Calculations on SbBN₂ [R3m] (fixed AlBN₂ cell) with PBE yield a density of electronic states g(E) within roughly 0.2 eV on either side of the Fermi level of 0.139 states/eV per atom.